DFT results

B2GP-PLYP-D3(BJ)//ωB97X-D3(BJ) gives the gas-phase dissociative electron attachment e⁻ + ZrF4(SMe2) → ZrF4⁻ + Me2S (remark: not checked against measurements) a minimum energy thermochemically required for the reaction at 0 K of 0.25 eV.

r2SCAN+rVV10 gives the reaction Br(g) → Br(surface) on Br/Au(100) with 3.0 Br atoms nm⁻² adsorbed on the originally clean surface (1.34 nm² cell) (remark: this method missed its lab check) an average reaction energy from zero to this coverage of -2.74 eV.